Simulation summary

bare monoclinic HfO2(001), surface Hf atom (bonded to 4 O, and to 5 C of the adsorbate; 0.7 Å below the adsorbate-free surface's top heavy atom) beside intact adsorbed Ru(EtCp)2, coverage 0.95 per nm² by r2SCAN on r2SCAN+rVV10 geometries (remark: the surface is metastable, as it has a lower form; partly dissociated, with a bond stretched by over 18%; a bond of the surface opens) => Bader charge of Hf (ground state) 2.47 e, Bader charge of Hf (with the core hole, counting its charge) 2.50 e
the aqueous oxidation of the Si-Ge bond of Si(GeH3)2F-GeH3 (a cluster model of SiGe) by HO2⁻, 3 further explicit waters, etchant at 1 mol/L, multistep oxidation by ωB97M-V/C-PCM//B3LYP-D4 (remark: this method missed its lab check; the change with temperature is unreliable; another of the molecules may react from a side branch more easily; ωB97M-V's barriers for Ge and SiGe are far above those from measured etch rates) => log10 of the Eyring rate per bond in s⁻¹ (80 °C, 1 mol/L of etchant) 7.0
an N vacancy with added H near the interface of Si3N4 on Si(001), 0.3 Å into the amorphous Si3N4 from interface 1 by HISS (remark: one site in one model; a metastable level in HSE06; the passivant doesn't stay bonded at the defect; the defect moves or rebonds away from this site; includes a wider rearrangement of the stack; the same calculation in HSE06 missed its lab check) => transition level above valence band of Si (+2/+1) 1.18 eV
orthorhombic TiSi (Pnma, #62), Ag on the Ti site (Ag_Ti) by optB86b-vdW on r2SCAN geometries (remark: not checked against measurements) => solution energy (against bulk Ag and bulk Ti) 3.33 eV
hexagonal GaN (P63mc, #186), cleavage along a (10-10) plane doped with Al at Ga sites, wurtzite structure, 1.51 Al per nm² or 1 per 4 primitive cells of the plane, neutral cell, cut between atomic planes 1.84 Å apart, with Ga and N outermost on both sides, with Al in the crystal before cleaving by r2SCAN (remark: on a k-mesh that may miss the band edges) => calculated band gap (with any defect levels) 2.37 eV
one C atom on a suspended h-BN monolayer with a six-atom vacancy formed by removing one ring, where it lands by RPBE-D3(0) on r2SCAN+rVV10 geometries => net spin moment 2 μB
the reaction TiCpCl3* → TiCpCl2* + Cl* on Si-terminated C54-TiSi2(111) precovered with 17.6 Ti per nm², 1.36 nm² cell by harmonic transition-state theory on RPBE//rev-vdW-DF2 (remark: may be too fast, as any rise to the separated fragments isn't counted) => log10 of the reaction probability per collision from the gas (300 °C) 0.0
hydroxylated α-Al2O3(0001) surface with 15.3 nm⁻² of bridging OH, reaction O-H* + Ta(NtBu)(NMe2)3 → O-Ta(NtBu)(NMe2)2* + HNMe2 (first ligand exchange), 1.37 nm² cell by r2SCAN+rVV10 => zero-point correction to the activation barrier (from the adsorbed state) -0.08 eV, zero-point correction to the transition-state energy (relative to the separated reactants) -0.08 eV, zero-point correction to the adsorption energy before reaction 0.00 eV
supported In_2 cluster on bare RuO2(110), lowest form found, unreacted with the surface by r2SCAN+rVV10 (remark: this method missed its lab check; the slab's magnetism may be an artefact) => binding energy per atom against isolated adatoms (positive if bound) -0.13 eV, energy to detach one atom as an isolated adatom -0.26 eV, binding energy per atom against free atoms (positive if bound) 3.17 eV
α-cristobalite SiO2(101) at a single-silanol coverage of 4.9 groups/nm², etch step (*O)3Si(CH3) + HF(g) + H2O(g) → (*O)3SiF + CH4(g) + H2O(g) (HF replacing CH3, with H2O as the proton's relay), 1.63 nm² cell by r2SCAN+rVV10 (remark: not checked against measurements; other bonds change too) => reaction energy (from the separated reactants to the separated products) -1.41 eV, reaction energy (from the separated reactants to the adsorbed products, before desorption) -1.91 eV, desorption energy of both gaseous products 0.50 eV
outward hopping of F atoms at the NiSi(111) surface with Ni/Si termination, axes b < a < c, the most weakly bound atom of an adsorbed layer of 5.2 F atoms/nm² (4 per cell), with the others left on the surface, from its most stable site 2.15 to 4.3 Å deep to that up to 2.15 Å deep by r2SCAN+rVV10 on rescaled rev-vdW-DF2 geometries (remark: not checked against measurements) => overall barrier (without zero-point energy) 0.91 eV
a-InZnO (In:Zn = 1:2), Zn atom (bonded to 4 O at 1.92 to 2.07 Å), defect-free, quenched sample 5 by LAK on r2SCAN geometries (remark: such values missed their lab check; a learned potential made the glass) => quadrupole coupling C_Q of ⁶⁷Zn 21.8 MHz
surface reaction CH3N(C)CH2CH(CH3)O(ads) + O(ads) → CH3N(C)CH2C(CH3)O(ads) + OH(ads) on Ni(111) by RPBE//rev-vdW-DF2 (remark: not checked against measurements) => reaction energy (each species adsorbed separately) 0.71 eV
a-InGaO (In:Ga = 1:2), O atom (bonded to 1 In and 2 Ga; 3.63 Å from the defect) at an O vacancy holding two H (charge +2; as one H on metal and a hydroxyl; the missing O was bonded to 3 Ga; nearest metals Ga at 1.8 Å, Ga at 2.3 Å, Ga at 2.7 Å, Ga at 3.0 Å and Ga at 3.0 Å) by HSE06 on r2SCAN geometries (remark: such values missed their lab check; a learned potential made the glass) => quadrupole coupling C_Q of ¹⁷O 6.25 MHz
underdense amorphous InGaZnO4 of density 5.24 g/cm³, O atom (of those within 4 Å) whose 1s level changes most at an O vacancy (charge +2) by r2SCAN with half a core hole (remark: such values missed their lab check; a learned potential made the glass; some sites aren't minima in HSE06; most sites include a lasting rearrangement of the glass) => onset of the O K-edge absorption (where the cross-section reaches 0.25 Mb, with 1 eV broadening, calibrated to ZnO's measured peak, mean over the 3 sites where it's bonded to 2 In, 1 Ga and 1 Zn) 531.26 eV, onset of the O K-edge absorption (where the cross-section reaches 0.25 Mb, with 1 eV broadening, calibrated to ZnO's measured peak, mean over the 4 sites where it's bonded to 2 In and 1 Zn) 531.05 eV, onset of the O K-edge absorption (where the cross-section reaches 0.25 Mb, with 1 eV broadening, calibrated to ZnO's measured peak, mean over the 3 sites where it's bonded to 2 In and 2 Zn) 531.36 eV, onset of the O K-edge absorption (where the cross-section reaches 0.25 Mb, with 1 eV broadening, calibrated to ZnO's measured peak, mean over the 5 sites where it's bonded to 1 In, 1 Ga and 1 Zn) 531.48 eV, centroid of the O K-edge absorption (over 528 to 548 eV, with 1 eV broadening, calibrated to ZnO's measured peak, mean over 35 sites) 538.75 eV, centroid of the O K-edge absorption (over 528 to 548 eV, with 1 eV broadening, calibrated to ZnO's measured peak, lowest of 35 sites) 537.77 eV
bilayer of GaSe-type GaInS2 (S-Ga-In-S from the bottom) on GaSe midway between AbbA BccB and AbbA CaaC stacking, sites lettered from the bottom, anions in capitals, strained to a common lattice by HSE06-D3(BJ) on r2SCAN+rVV10 geometries (remark: not checked against measurements) => electrostatic potential step (vacuum above minus below) -399.2 mV